Computed values

When RuAl (ruthenium aluminide) (Pm-3m, #221) (in tension along [111], other stresses relaxed) is calculated with RPBE, the true tensile stress (at 1% tensile strain) is 2.83 GPa, the true tensile stress (at 2.5% tensile strain) is 6.57 GPa, the true tensile stress (at 5% tensile strain) is 11.7 GPa, the true tensile stress (at 7.5% tensile strain) is 15.5 GPa, the true tensile stress (at 10% tensile strain) is 18.1 GPa and the true tensile stress (at 12.5% tensile strain) is 19.9 GPa.

We ran PBEsol + defect scattering theory on a gold-on-aluminum antisite (Au_Al) in AlAu (P21/m, #11) (the 2e Al site whose nearest neighbor is Au at 2.61 Å, cell with β = 92°) (remark: not checked against measurements) and found that its residual resistivity in the dilute limit (averaged over directions) is 7.90 μΩ cm per at.%.

When Cl atom transfer from adsorbed SiClI to the Si-terminated NbSi2(10-12) surface, leaving SiI* is calculated with rev-vdW-DF2 (remark: this method missed its lab check), the activation barrier from the adsorbed reactant is 0.35 eV.

When the second intermediate in the aqueous cleavage of the Si-O bond of Si(OH)2F-OSi(OH)3 (a cluster model of SiO2) by water (helped by acetic acid) (3 further explicit waters, etchant at 1 mol/L, associative path; at this point: adduct) is calculated with ωB97M-V/SMD//B3LYP-D4, the Si-O Wiberg bond order (bond to the leaving group) is 0.38, the intrinsic atomic orbital charge on the central Si is 1.94 e and the intrinsic atomic orbital charge on the leaving O is -0.85 e.

We ran r2SCAN+rVV10 on V_O near the orthorhombic Hf0.5Zr0.5O2(100)/amorphous SiO2 interface (1.8 Å into the amorphous SiO2 from interface 1, total charge 0, reaction: Si-Si + H2 → Si-H + H-Si) (remark: one path at one site in one model; the products have a lower arrangement; not checked against measurements) and found that its reverse barrier is 1.99 eV and its reaction energy (final less initial state) is 0.36 eV.

When C2H2 on B-precovered Ir(111) (23.3 B/nm²) (1.03 nm² cell) is calculated with rev-vdW-DF2 (remark: the surface itself rearranges; the layer rearranges into a higher form than its reference, and a lower one may exist; the search may have missed a lower arrangement of the layer), the net Bader charge on the adsorbate is -2.32 e, the work function change on adsorption is -0.44 eV and the highest harmonic wavenumber of the adsorbate is 3115 cm-1.

When surface-bound MoOBr on (10-11)-oriented hexagonal MoSi2 with silicon termination is calculated with rev-vdW-DF2, the shortest bond from adsorbate Mo to surface Mo is 2.39 Å, the shortest bond from adsorbate Mo to surface Si is 2.41 Å, the shortest bond from adsorbate Br to surface Si is 2.62 Å, the shortest bond from adsorbate O to surface Si is 1.70 Å, the shortest bond from adsorbate O to surface Mo is 2.17 Å and the Mo-Br bond length within the adsorbate is 2.62 Å.

We ran RPBE//rev-vdW-DF2 on the reaction TaBr5* + AlH2* → TaBr4* + AlH2Br* on Al-terminated Al3Ta(110) (remark: only an estimate, as no saddle converged) and found that its activation barrier from the separately adsorbed reactants is 0.07 eV.

We ran r²SCAN on Cl on O's site in amorphous In-Ga-Zn oxide (In:Ga:Zn = 1:4:1) (at an O site originally bonded to Ga at 1.83 Å, Ga at 1.87 Å, In at 2.25 Å, Fermi level at the conduction band minimum, against ½Cl2 and ½O2) (remark: a learned potential made the glass; not checked against measurements; one site in one model) and found that its formation energy (charge +1) is 1.68 eV and its formation energy (charge -1) is 3.18 eV.

When HF2⁻-mediated Sc–O bond scission in the Sc2O3 model cluster Sc(OH)F(H2O)-OSc(OH)2(H2O) in water (3 further explicit waters, etchant at 1 mol/L, a path on which the metal first binds the new group) is calculated with B3LYP-D4/C-PCM (remark: this method missed its lab check; the metal has fewer neighbors than in many solids, so may react far more easily than its film; the metal may hold too few waters; ωB97M-V's barriers on metals are below measured ones; forms with a further bridge, which can be much lower, were left out), the Gibbs energy rise at 25 °C (between the two points that set ωB97M-V's barrier) is 48.5 kJ/mol.

We ran r2SCAN+rVV10 with HSE06 band edges on interstitial Ru in 2H-WS2 (P63/mmc) (remark: a lower state may be missing; less sure for a partly filled d or f shell) and found that its transition level above valence band (0/-1) is 0.83 eV and its transition level below conduction band (0/-1) is 0.75 eV.

We ran PBEsol (partly with r2SCAN force constants) + T-matrix and Boltzmann transport on S on As's site in zinc-blende GaAs (F-43m) (charge +1, no free-carrier scattering, 1e20 defects/cm³, 300 K, relaxation-time approximation) (remark: the same calculation in r2SCAN missed its lab check on dopants that give free carriers; the defect's scattering is probably a little low) and found that its phonon frequency (below which 50% of the heat is carried) is 1.5 THz and its phonon mean free path (below which 50% of the heat is carried) is 230 nm.

We ran r²SCAN on the asymmetric 43.1° grain boundary (3 -15 5)/(13 -9 3) (Σ37) in CsCl-type NiAl (remark: not checked against measurements) and found that its grain boundary energy is 1.38 J/m².

We ran scalar-relativistic r2SCAN on the aluminum–tellurium neutral-atom pair in isolation (lowest electronic state found, spin-unrestricted) (remark: spin-contaminated, so the true ground state's may differ) and found that its net number of unpaired spins (0.5 Å apart) is 1.

When a Hf atom (bonded to 6 O at 2.02 to 2.31 Å and 1 N at 2.36 Å; 2.3 Å into the amorphous HfO2 from the electrode's outer plane) in a stack of amorphous HfO2 between TaN(001) electrodes is calculated with r²SCAN (remark: one small model of the interface), the Bader charge of Hf (ground state) is 2.66 e and the gain of electrons on the atom with a core hole (in the bands within about 1 eV of the Fermi level) is 0.50.

We ran ωB97X-D3(BJ) on gaseous ZrCl4(OH2)⁻ (doublet, anion of: aquatetrachlorozirconium) and found that its Hirshfeld charge on the Zr atom is 0.32 e, its least positive Hirshfeld charge on one Cl atom is -0.36 e, its most positive Hirshfeld charge on one Cl atom is -0.33 e, its Hirshfeld charge on the aqua ligand is 0.08 e, its Hirshfeld spin population on the Zr atom is 0.82 and its lowest Hirshfeld spin population on one Cl atom is 0.02.